Simulation summary

At the harmonic transition-state theory on rev-vdW-DF2 level, the reaction CH3C(O)O* + O* → CH2C(O)O* + OH* on Ru(10-11) (remark: this method missed its lab check on barriers) shows a log10 of the forward rate constant in s⁻¹ (200 °C, per site at unit coverages) of -2.5, a log10 of the forward rate constant in s⁻¹ (300 °C, per site at unit coverages) of 0.0, a log10 of the forward rate constant in s⁻¹ (400 °C, per site at unit coverages) of 1.7 and a log10 of the backward rate constant in s⁻¹ (300 °C, per site at unit coverages) of 4.7.

According to harmonic transition-state theory on RPBE//rev-vdW-DF2, the reaction Ir(EtCp)(CO)* → Ir(EtCp)* + CO* on Ir(111) has a log10 of the forward rate constant in s⁻¹ (200 °C) of 12.2, a log10 of the forward rate constant in s⁻¹ (300 °C) of 12.3, a log10 of the forward rate constant in s⁻¹ (400 °C) of 12.3 and a log10 of the backward rate constant in s⁻¹ (300 °C, per site at unit coverages) of 7.3.

At the harmonic transition-state theory on RPBE//rev-vdW-DF2 level, *Al(CH3)F → *Al(CH3) + *F over Rh(111) shows a log10 of the forward rate constant in s⁻¹ (200 °C) of -0.2, a log10 of the forward rate constant in s⁻¹ (300 °C) of 2.3, a log10 of the forward rate constant in s⁻¹ (400 °C) of 4.0 and a log10 of the backward rate constant in s⁻¹ (300 °C, per site at unit coverages) of 12.7.

According to harmonic transition-state theory on optB88-vdW//rev-vdW-DF2, the surface reaction N(CH3)2(ads) + NH3(ads) → HN(CH3)2(ads) + NH2(ads) on Mo(111) (remark: the same calculation in rev-vdW-DF2 missed its lab check on barriers) has a log10 of the forward rate constant in s⁻¹ (200 °C, per site at unit coverages) of 6.3, a log10 of the forward rate constant in s⁻¹ (300 °C, per site at unit coverages) of 7.4, a log10 of the forward rate constant in s⁻¹ (400 °C, per site at unit coverages) of 8.1 and a log10 of the backward rate constant in s⁻¹ (300 °C, per site at unit coverages) of 7.2.

According to harmonic transition-state theory on optB88-vdW//rev-vdW-DF2, PF* dissociation into F* and P* on the Si-terminated (10-11) surface of hexagonal MoSi2 (remark: the same calculation in rev-vdW-DF2 missed its lab check on barriers) has a log10 of the forward rate constant in s⁻¹ (200 °C) of 9.6, a log10 of the forward rate constant in s⁻¹ (300 °C) of 10.1, a log10 of the forward rate constant in s⁻¹ (400 °C) of 10.5 and a log10 of the backward rate constant in s⁻¹ (300 °C, per site at unit coverages) of -2.0.